Computed values

1. Y4Ni3Pd (space group Pm, #6): r²SCAN Bader partial charge averaged over Y sites 1.53 e, Bader partial charge averaged over Ni sites -1.47 e, Bader partial charge averaged over Pd sites -1.71 e
2. Ca3SbAs (space group Pmmn, #59): r²SCAN+rVV10 Bader partial charge averaged over Ca sites 1.39 e, Bader partial charge averaged over Sb sites -2.08 e, Bader partial charge averaged over As sites -2.10 e
3. Ba2Gd(BO3)2Cl (space group P21/m, #11): r²SCAN Bader partial charge averaged over Ba sites 1.63 e, Bader partial charge averaged over Gd sites 2.23 e, Bader partial charge averaged over B sites 2.40 e, Bader partial charge averaged over O sites -1.58 e, Bader partial charge averaged over Cl sites -0.83 e
4. Ta4Nb2Mo (space group P-1, #2): r²SCAN Bader partial charge averaged over Ta sites 0.04 e, Bader partial charge averaged over Nb sites 0.19 e, Bader partial charge averaged over Mo sites -0.52 e